| compound | case | functional | kinetic energy of F along the surface normal at t = 7.02 fs [eV] | kinetic energy of F along the surface normal at t = 15.72 fs [eV] | kinetic energy of F along the surface normal at t = 27.25 fs [eV] | kinetic energy of F along the surface normal at t = 39.7 fs [eV] | kinetic energy of F along the surface normal at t = 57.43 fs [eV] |
|---|---|---|---|---|---|---|---|
| fluorinated anatase TiO2(101), with 5.2 terminal F and 5.2 bridging F per nm² | recoil ejection of F from the surface, single recoil event of 6.392 eV, outermost F knocked outward at 0° to the surface normal, 1 F-Ti bond to the substrate, 1.16 nm² supercell at 0 K | r2SCAN molecular dynamics | 4.71 | 2.77 | 1.52 | 0.97 | 0.71 |